First-principles data

LiBaSb (space group P63/mmc) / r2SCAN+rVV10 / crystal density 4.65 g cm⁻³ / E_compound − E_competing phases -70 meV/atom / cohesive energy (E_coh) 3.35 eV per atom
monoclinic Ba2NiGe2 (space group C2/m, #12) / r2SCAN meta-GGA / crystal density 5.87 g cm⁻³ / E_compound − E_competing phases 135 meV/atom / cohesive energy (E_coh) 3.78 eV per atom / DOS at EF 0.53 per eV per atom
hexagonal Pd5Te (space group P-62m, #189) / r2SCAN meta-GGA / crystal density 11.45 g cm⁻³ / E_compound − E_competing phases 15 meV/atom / cohesive energy (E_coh) 3.99 eV per atom / DOS at EF 0.65 per eV per atom
Zn4Ti3Ge3O16 (space group P-1) / r2SCAN meta-GGA / crystal density 5.15 g cm⁻³ / E_compound − E_competing phases 62 meV/atom / cohesive energy (E_coh) 5.21 eV per atom
orthorhombic ordered Ga0.5Al0.5As (space group Pna21, #33) / r2SCAN+rVV10 / crystal density 4.52 g cm⁻³ / E_compound − E_competing phases 13 meV/atom / cohesive energy (E_coh) 3.74 eV per atom
triclinic KZn7Pd7VF48 (space group P1, #1) / r2SCAN0 / crystal density 4.60 g cm⁻³
rhombohedral KNdTe2 (space group R-3m, #166) / r2SCAN+rVV10 / crystal density 4.93 g cm⁻³
TiTa4N5 (space group R-3m) / r2SCAN meta-GGA / crystal density 13.32 g cm⁻³ / E_compound − E_competing phases 24 meV/atom / cohesive energy (E_coh) 7.50 eV per atom / DOS at EF 0.10 per eV per atom